{"formula": "gas-phase dissociative electron attachment e⁻ + MoO2(Me-amd)2 → MoO(Me-amd)2 + O⁻", "case": "Me-amd: N,N'-dimethylacetamidinato", "xc": "ωB97M-V//ωB97X-D3(BJ)", "remark": "not checked against measurements", "thermochemical threshold Eth(0 K) [eV]": 3.33}
{"formula": "gas-phase dissociative ionization e⁻ + SbMe2(iPr) → SbMe2⁺ + iPr + 2 e⁻", "xc": "CCSD(T)//ωB97X-D3(BJ)", "remark": "not checked against measurements", "thermochemical threshold Eth(0 K) [eV]": 9.77}
{"formula": "gas-phase dissociative electron attachment e⁻ + ZrCpMe3 → ZrCpMe2⁻ + CH3", "xc": "PBE0-D3(BJ)//ωB97X-D3(BJ)", "remark": "not checked against measurements; a ground state's spin is unsure", "thermochemical threshold Eth(0 K) [eV]": 2.76}
{"formula": "ionizing electron–HfF2(OH)2 collision in the gas phase that yields the HfF2(OH) cation, a neutral OH fragment and 2 free electrons", "xc": "ωB97M-V//ωB97X-D3(BJ)", "remark": "not checked against measurements", "thermochemical threshold Eth(0 K) [eV]": 13.17}